Calculated properties

RuWTa2 (F-43m) by PBEsol+DMFT => highest long-lived on-site d-electron moment in the paramagnetic (PM) phase 0.105 μ_B, largest instantaneous d-shell moment m_inst 1.543 μ_B, mass enhancement m*/m 1.064
VAgLiKTe4 (I-4) by PBEsol+DMFT => highest long-lived on-site d-electron moment in the paramagnetic (PM) phase 0.147 μ_B, largest instantaneous d-shell moment m_inst 1.859 μ_B
MnVF6 (R-3) by PBEsol+DMFT => highest long-lived on-site d-electron moment in the paramagnetic (PM) phase 4.872 μ_B, largest instantaneous d-shell moment m_inst 4.885 μ_B
PdNiRu2P2 (P-4m2) by PBEsol+DMFT => highest long-lived on-site d-electron moment in the paramagnetic (PM) phase 0.103 μ_B, largest instantaneous d-shell moment m_inst 1.474 μ_B, mass enhancement m*/m 1.175
Ru3CaB2 (P6/mmm), keeping the CaCo3B2 lattice by PBEsol+DMFT => highest long-lived on-site d-electron moment in the paramagnetic (PM) phase 0.132 μ_B, largest instantaneous d-shell moment m_inst 1.400 μ_B, mass enhancement m*/m 1.195
CoLuBN (P4/nmm) by PBEsol+DMFT => highest long-lived on-site d-electron moment in the paramagnetic (PM) phase 0.114 μ_B, largest instantaneous d-shell moment m_inst 1.415 μ_B, mass enhancement m*/m 1.318
FeLaF6 (Fm-3m) by PBEsol+DMFT => highest long-lived on-site d-electron moment in the paramagnetic (PM) phase 4.810 μ_B, largest instantaneous d-shell moment m_inst 4.827 μ_B
MoW2TaP4 (C2) by PBEsol+DMFT => highest long-lived on-site d-electron moment in the paramagnetic (PM) phase 0.097 μ_B, largest instantaneous d-shell moment m_inst 1.723 μ_B, mass enhancement m*/m 1.030